- La3Ni4Zn2 (space group #12): r2SCAN electrons per atom (filled shells, La 5d) 2.5, band centre from the Fermi level (filled shells, La 5d) -2.14 eV, electrons per atom (filled shells, La 4f) 0.2, band centre from the Fermi level (filled shells, La 4f) -1.63 eV, electrons per atom (filled shells, Ni 3d) 8.9, band centre from the Fermi level (filled shells, Ni 3d) -1.84 eV
- LiTl2V3F12 (space group #166): r²SCAN+U electrons per atom (filled shells, Tl 6s) 1.9, band centre from the valence band top (filled shells, Tl 6s) -4.46 eV, electrons per atom (filled shells, Tl 6p) 0.3, band centre from the valence band top (filled shells, Tl 6p) -5.12 eV, electrons per atom (filled shells, V 3d) 2.9, band centre from the valence band top (filled shells, V 3d) -2.75 eV
- Ta3Sb(PO4)6 (space group #146): r2SCAN electrons per atom (filled shells, P 3p) 1.0, band centre from the valence band top (filled shells, P 3p) -6.66 eV, electrons per atom (filled shells, O 2p) 5.0, band centre from the valence band top (filled shells, O 2p) -4.42 eV
- Cs2Hg(CO3)2 (space group #12): r2SCAN electrons per atom (filled shells, Cs 5p) 6.0, band centre from the valence band top (filled shells, Cs 5p) -7.14 eV, electrons per atom (filled shells, Hg 5d) 9.9, band centre from the valence band top (filled shells, Hg 5d) -6.04 eV, electrons per atom (filled shells, C 2p) 1.4, band centre from the valence band top (filled shells, C 2p) -6.34 eV
- C12H10Cl3NO3S (space group #11): r²SCAN+rVV10 electrons per atom (filled shells, C 2p) 2.8, band centre from the valence band top (filled shells, C 2p) -4.65 eV, electrons per atom (filled shells, H 1s) 0.6, band centre from the valence band top (filled shells, H 1s) -6.20 eV, electrons per atom (filled shells, O 2p) 4.9, band centre from the valence band top (filled shells, O 2p) -3.01 eV
- IrPd3Sn4 (space group #6): r2SCAN electrons per atom (filled shells, Sn 5p) 2.5, band centre from the Fermi level (filled shells, Sn 5p) -3.51 eV
- Cs2LiAsO4 (space group #36): r2SCAN electrons per atom (filled shells, O 2p) 5.1, band centre from the valence band top (filled shells, O 2p) -1.46 eV
- Sc3PtAl3Ge2 (space group #189): r2SCAN electrons per atom (filled shells, Ge 4s) 1.3, band centre from the Fermi level (filled shells, Ge 4s) -9.65 eV, electrons per atom (filled shells, Ge 4p) 3.2, band centre from the Fermi level (filled shells, Ge 4p) -3.60 eV
- BaSrZr2O6 (space group P4/mmm): r2SCAN electrons per atom (filled shells, Ba 5p) 5.9, band centre from the valence band top (filled shells, Ba 5p) -10.78 eV, electrons per atom (filled shells, Zr 4d) 1.8, band centre from the valence band top (filled shells, Zr 4d) -2.84 eV, electrons per atom (filled shells, O 2p) 5.1, band centre from the valence band top (filled shells, O 2p) -1.75 eV
- C12H14Br2SiZr (space group #15): r²SCAN+rVV10 electrons per atom (filled shells, Zr 4d) 2.5, electrons per atom (filled shells, Si 3p) 1.9, electrons per atom (filled shells, C 2p) 3.2, electrons per atom (filled shells, H 1s) 0.7, band centre from the valence band top (filled shells, H 1s) -5.46 eV, electrons per atom (filled shells, Br 4p) 5.4
- LaCuON (space group P4/nmm): r2SCAN electrons per atom (filled shells, La 5d) 1.3, band centre from the Fermi level (filled shells, La 5d) -4.23 eV, electrons per atom (filled shells, La 4f) 0.2, band centre from the Fermi level (filled shells, La 4f) -3.40 eV, electrons per atom (filled shells, Cu 3d) 9.4, band centre from the Fermi level (filled shells, Cu 3d) -3.23 eV
- Hf4CuAg (space group #123): r2SCAN electrons per atom (filled shells, Hf 5d) 3.1, band centre from the Fermi level (filled shells, Hf 5d) -1.80 eV, electrons per atom (filled shells, Cu 3d) 9.6, band centre from the Fermi level (filled shells, Cu 3d) -3.51 eV, electrons per atom (filled shells, Ag 4d) 9.7, band centre from the Fermi level (filled shells, Ag 4d) -5.49 eV
- Sr2SnGe2 (space group #127): r2SCAN electrons per atom (filled shells, Sn 5s) 1.7, band centre from the Fermi level (filled shells, Sn 5s) -6.75 eV, electrons per atom (filled shells, Sn 5p) 2.9, band centre from the Fermi level (filled shells, Sn 5p) -2.09 eV, electrons per atom (filled shells, Ge 4s) 1.6, band centre from the Fermi level (filled shells, Ge 4s) -8.02 eV
- CaY2SnN (space group #123): r2SCAN electrons per atom (filled shells, Y 4d) 2.0, band centre from the Fermi level (filled shells, Y 4d) -2.73 eV, electrons per atom (filled shells, Sn 5s) 1.4, band centre from the Fermi level (filled shells, Sn 5s) -7.99 eV, electrons per atom (filled shells, Sn 5p) 3.5, band centre from the Fermi level (filled shells, Sn 5p) -2.58 eV
- Ti3Al4C6 (space group #166): r2SCAN electrons per atom (filled shells, Ti 3d) 2.7, band centre from the Fermi level (filled shells, Ti 3d) -3.07 eV, electrons per atom (filled shells, Al 3p) 1.5, electrons per atom (filled shells, C 2p) 3.7, band centre from the Fermi level (filled shells, C 2p) -2.93 eV
- ZrOsAs (space group #189): r2SCAN electrons per atom (filled shells, As 4p) 3.6, band centre from the Fermi level (filled shells, As 4p) -5.29 eV
- Ni6Pd5Pt (space group #71): r2SCAN electrons per atom (filled shells, Ni 3d) 8.7, band centre from the Fermi level (filled shells, Ni 3d) -2.00 eV, electrons per atom (filled shells, Pd 4d) 9.3, band centre from the Fermi level (filled shells, Pd 4d) -3.31 eV, electrons per atom (filled shells, Pt 5d) 9.0, band centre from the Fermi level (filled shells, Pt 5d) -3.67 eV
- SrLaCuGaO5 (space group #8): r²SCAN+U electrons per atom (filled shells, La 5d) 1.2, band centre from the valence band top (filled shells, La 5d) -3.28 eV, electrons per atom (filled shells, La 4f) 0.2, band centre from the valence band top (filled shells, La 4f) -2.38 eV, electrons per atom (filled shells, Cu 3d) 9.2, band centre from the valence band top (filled shells, Cu 3d) -3.62 eV
- Zr2MoGa (space group #123): r2SCAN electrons per atom (filled shells, Zr 4d) 3.0, band centre from the Fermi level (filled shells, Zr 4d) -1.73 eV, electrons per atom (filled shells, Mo 4d) 5.4, band centre from the Fermi level (filled shells, Mo 4d) -1.41 eV, electrons per atom (filled shells, Ga 4s) 1.1, band centre from the Fermi level (filled shells, Ga 4s) -6.72 eV
- C6H2CdN2O4 (space group P21/c): r²SCAN+rVV10 electrons per atom (filled shells, Cd 4d) 10, band centre from the valence band top (filled shells, Cd 4d) -6.07 eV, electrons per atom (filled shells, C 2p) 2.4, band centre from the valence band top (filled shells, C 2p) -5.61 eV, electrons per atom (filled shells, O 2p) 4.8, band centre from the valence band top (filled shells, O 2p) -2.99 eV
- Ta3MoFe2 (space group #123): r2SCAN electrons per atom (filled shells, Ta 5d) 4.0, band centre from the Fermi level (filled shells, Ta 5d) -2.61 eV, electrons per atom (filled shells, Mo 4d) 5.4, band centre from the Fermi level (filled shells, Mo 4d) -2.28 eV, electrons per atom (filled shells, Fe 3d) 6.8, band centre from the Fermi level (filled shells, Fe 3d) -2.12 eV
- Y2ScRh4Ge3 (space group #115): r2SCAN electrons per atom (filled shells, Ge 4s) 1.4, band centre from the Fermi level (filled shells, Ge 4s) -9.40 eV, electrons per atom (filled shells, Ge 4p) 2.9, band centre from the Fermi level (filled shells, Ge 4p) -3.53 eV
- InHfS2 (space group #160): r2SCAN electrons per atom (filled shells, In 5s) 1.6, band centre from the Fermi level (filled shells, In 5s) -4.27 eV, electrons per atom (filled shells, In 5p) 1.3, electrons per atom (filled shells, Hf 5d) 2.8, electrons per atom (filled shells, S 3p) 4.6, band centre from the Fermi level (filled shells, S 3p) -4.31 eV
- LaCdNpO6 (space group #163): r2SCAN electrons per atom (filled shells, Np 6d) 1.7, band centre from the valence band top (filled shells, Np 6d) -3.29 eV, electrons per atom (filled shells, Np 5f) 3.5, band centre from the valence band top (filled shells, Np 5f) -1.98 eV, electrons per atom (filled shells, O 2p) 4.6, band centre from the valence band top (filled shells, O 2p) -1.92 eV